Calculated properties

InGa2N3 (Imm2) was studied in PET-OMat-S (machine-learned potential), where its formation energy per atom equals -0.30 eV per atom.
Within PET-OMAD-S (machine-learned potential), AlZrZn2 (Amm2) is found to have a formation energy per atom of -0.20 eV per atom.
Within DFT-HSE06, Ta4Pt (Fmmm) is found to have a formation energy per atom of -0.28 eV per atom.
Within DFT-r2SCAN, Hg₆SeTe₅ (Pmm2) is found to have a formation energy per atom of -0.20 eV per atom.
Ti₂Rh (I4/mmm) was studied in DFT-r2SCAN, where its formation energy per atom equals -0.68 eV per atom.
Within SevenNet-0 (machine-learned potential), NbNi₂Al (P4/mmm) is found to have a formation energy per atom of -0.44 eV per atom.
SnGe₃Si₈ (P3m1) was studied in PET-MAD-S 1.6 (machine-learned potential), where its formation energy per atom equals 0.06 eV per atom.
Ta₄Ni₇Ir (C2/m) was studied in DFT-HSE06, where its formation energy per atom equals -0.16 eV per atom.
Within rVV10, TiGaTa₂C₄ (P2/m) is found to have a formation energy per atom of -0.14 eV per atom.
antiperovskite Ca₃SnO was studied in DFT-r2SCAN, where its formation energy per atom equals -1.82 eV per atom.
Within DFT-r2SCAN, BaV2F6 (P-31m) (remark: not the ground state) is found to have a formation energy per atom of -3.40 eV per atom.
Within DFT-PBEsol, YNi₂SiP (I4mm) is found to have a formation energy per atom of -1.06 eV per atom.
In₂Al₃As₄Sb (R3m) was studied in LAK (remark: doubtful: it includes the strain energy of another functional's geometry), where its formation energy per atom equals -0.42 eV per atom.
Within DFT-PBEsol, CuIn₂PSe₂ (I-4m2) is found to have a formation energy per atom of -0.34 eV per atom.
Ta₂TiVSi₄ (Pmm2) was studied in r²SCAN+SOC, where its formation energy per atom equals -0.32 eV per atom.
strontium orthostannate (Sr₂SnO₄) (Pbam) was studied in r²SCAN+D3(BJ)-ATM, where its formation energy per atom equals -2.66 eV per atom.
BaCaTe₂ (P4/mmm) was studied in PET-OMAD-S+D3(BJ) (machine-learned potential), where its formation energy per atom equals -1.64 eV per atom.
Pr2Zn2Al4SiGe (Amm2) was studied in PET-OMat-S (machine-learned potential), where its formation energy per atom equals -0.41 eV per atom.
Within DFT-r2SCAN, HfPtSi (Imm2) is found to have a formation energy per atom of -1.11 eV per atom.
Within DFT-HSE06, NiCuIn (F-43m) is found to have a formation energy per atom of 0.11 eV per atom.
NbSi₃CGe₃ (R3m) was studied in DFT-HSE06, where its formation energy per atom equals 0.24 eV per atom.
Within SCAN+rVV10, Sn₂In₂STe₄ (P-3m1) is found to have a formation energy per atom of -0.29 eV per atom.
Within AM05, TiTaRu4Al2 (P4/mmm) is found to have a formation energy per atom of -0.73 eV per atom.
Within SevenNet-l3i5 (machine-learned potential), Ti₅MoAl₂C₄ (P3m1) is found to have a formation energy per atom of -0.74 eV per atom.